First-principles data

We ran PET-MAD-S 1.6 (machine-learned potential) on SnGeSiN4 (P2_1/m) and found that its bulk modulus is 182 GPa.

When Al3GaInAs5 (Cm) is calculated with SevenNet-l3i5 (machine-learned potential), the bulk modulus is 60 GPa.

We ran PET-MAD-S 1.6 (machine-learned potential) on Mg8Si3Ge (Pm-3m) and found that its bulk modulus is 60 GPa.

We ran SevenNet-0 (machine-learned potential) on Ag2CS3 (Cmc2_1) and found that its bulk modulus is 23 GPa.

We ran PET-MAD-S 1.6 (machine-learned potential) on Al10Sb5PAs4 (P1) and found that its bulk modulus is 59 GPa.

We ran SevenNet-l3i5 (machine-learned potential) on Rh3LiNa2O6 (C2/m) and found that its bulk modulus is 131 GPa.

We ran PET-OMat-S (machine-learned potential) on Sb4Se3Te3 (C2/m) and found that its bulk modulus is 14 GPa.

We ran PBEsol on Zr3Ge3N8 (R-3m) and found that its bulk modulus is 206 GPa.

We ran MACE-MPA-0 (machine-learned potential) on Ga3In5N8 (P-4) and found that its bulk modulus is 128 GPa.

We ran PET-MAD-S 1.6 (machine-learned potential) on Al2Hf6CN (C2/m) and found that its bulk modulus is 130 GPa.

When AlInYN3 (Cm) is calculated with SevenNet-0 (machine-learned potential), the bulk modulus is 131 GPa.

We ran PBEsol on SnSi2Ge3 (P3m1) and found that its bulk modulus is 69 GPa.